Calculated properties

| Crystal | Symmetry | Theory | Energy of mixing from K2NaBP2 and K2LiBP2 in the C2/m structure [meV/atom] |
|---|---|---|---|
| LiNaK4B2P4 | Cm | DFT-LDA | 4.395 |